{"formula": "Li2GeVO5", "sg": "P4/nmm", "xc": "r²SCAN+U", "density [g/cm3]": 3.78, "energy above the convex hull of competing phases [meV per atom]": 3}
{"formula": "Fe3Co", "sg": "P4/mmm", "xc": "r²SCAN+rVV10", "bulk modulus B0 [GPa]": 206}
{"formula": "ε-Ag3Sn", "sg": "Pmmn", "case": "(001) surface", "xc": "r²SCAN", "remark": "on (001), nearest to Ag and Sn", "r2SCAN activation energy for dissociation of adsorbed CO₂ [eV]": 2.17, "dissociative adsorption barrier of gas-phase CO₂ (r2SCAN) [eV]": 2.046, "final-state energy for CO₂ dissociation onto adjacent sites (r2SCAN) [eV]": 1.93, "r²SCAN transition state energy for dissociative chemisorption of CO₂ [eV]": 2.05}
{"formula": "ScAlGe", "sg": "Cmcm", "case": "(100) slab", "xc": "r²SCAN", "remark": "on (100), C next to Al and Sc, H to Ge and Sc", "final-state energy for CH₄ dissociation onto adjacent sites (r2SCAN) [eV]": 0.91}